{"formula": "La7RuPt4", "sg": "Cm", "case": "cobalt at the platinum position (site 4 of 4), 1 out of 12", "xc": "PBEsol", "density of states N(E) averaged over approximately EF ± 0.4 eV [states/eV per atom]": 0.734}